GGA-PBEsol run on PtNi₃ (C2/m, monoclinic) (remark: doubtful: it includes the strain energy of another functional's geometry) finished: energy of formation = -0.02 eV per atom
HSE06@PBE run on Al₂Ga₂P₂AsSb (Cm, monoclinic) finished: theoretical smallest direct gap = 1.243 eV
GGA-PBE run on Ga₄AlP₂As₃(112̄0) slab (R3m, rhombohedral), 5.9 Å thick (remark: doubtful: it includes the strain energy of another functional's geometry) finished: surface energy = 0.68 J/m²
GGA-PBE run on Si2C (Fd-3m), (001) surface, 6.1 Å film finished: density of states within about 0.2 eV of the Fermi level = 0.355 states/eV per atom
HSE run on yellow-phase cesium lead iodide finished: theoretical smallest direct gap = 3.239 eV
DFT-LDA run on Li₂NbOsO₆ (R3, rhombohedral), platinum dopant on a lithium site (site 1 of 2), 1/8 substitution finished: lattice constant a = 5.093 Å, lattice constant c = 13.56 Å, mean distance from the doped site to its 3 nearest neighbours = 2.024 Å, change in volume per atom = 1.818 %
RPBE run on CoPdTe₄ (P2/m, monoclinic), neutral missing palladium atom, 24-atom supercell, elemental reference states (remark: doubtful: it includes the strain energy of another functional's geometry) finished: defect formation energy = 1.10 eV
r²SCAN run on WOs₂Al (Fm3̄m, cubic), lead dopant on an aluminum site, 1/8 substitution (remark: doubtful: it includes the strain energy of another functional's geometry) finished: substitution energy = 4.93 eV
GGA-PBEsol run on Ti₂CN(101̄0) slab (R3̄m, rhombohedral), 4.3 Å thick finished: mean distance to the nearest neighbour = 1.967 Å, distance between the film's outermost nuclei = 4.308 Å, shortest distance between two atoms = 1.904 Å
HSE06@PBE run on CdZnSSe(112̄0) slab (R3m, rhombohedral), 8.2 Å thick finished: electron affinity = 3.95 eV
GGA-PBEsol run on TiMo3CN3 (P3m1), neutral Mo vacancy (site 2 of 3), 32-atom cell, from the pure elements finished: defect formation energy = 4.78 eV
DFT-LDA run on HfTaSe₄ (P2/m, monoclinic) finished: lowest optical phonon at the zone centre (negative if imaginary) = 78.43 cm⁻¹
PET-OMat-S (machine-learned potential) run on NiAg₂Al₃ (P4/mmm, tetragonal) finished: bulk modulus = 103 GPa
r²SCAN run on CaAl2Si2-type BaCd₂As₂(101̄1) slab, 6.9 Å thick finished: ionization potential = 4.34 eV
GGA-PBEsol run on RhPt₂ (P3̄m1, trigonal), palladium dopant on a rhodium site, +1.5% biaxial strain in the (0001) plane (cubic {111}), 11.1% Pd substitution finished: density of states within about 0.4 eV of the Fermi level = 1.662 states/eV per atom
r²SCAN run on lautite (CuAsS), (100) slab, 11.3 Å thick finished: surface energy = 0.46 J/m²
r²SCAN run on RuCuAl₄(100) slab (I422, tetragonal), 8.9 Å thick finished: surface energy = 1.77 J/m²
r²SCAN run on TiSi (Cmmm), neutral Si-on-Ti antisite, 32-atom cell, Ti-rich finished: defect formation energy = 2.64 eV
GGA-PBEsol run on Ta₂W₂Mo(010) slab (Fmm2, orthorhombic), 4.6 Å thick finished: work function = 4.71 eV
PET-OMat-S (machine-learned potential) run on Cs2PbSnCl6 (P4/mmm) finished: energy of formation = -1.66 eV per atom
GGA-PBEsol run on MgZn₂O₃ (Cm, monoclinic) finished: lattice constant a = 11.77 Å, lattice constant b = 3.261 Å, lattice constant c = 7.653 Å, density = 4.740 g/cm³, mean distance to the nearest neighbour = 1.968 Å, β of the conventional cell = 104.4 °
GGA-PBE run on K₂TaNbO₆ (P4/mmm, tetragonal) finished: energy of formation = -2.59 eV per atom
HSE run on TiSnS₄(110) slab (Imma, orthorhombic), 7.5 Å thick finished: ionization potential = 6.59 eV
MACE-MPA-0 (machine-learned potential) run on MnFeNi (P3m1, trigonal) finished: bulk modulus = 128 GPa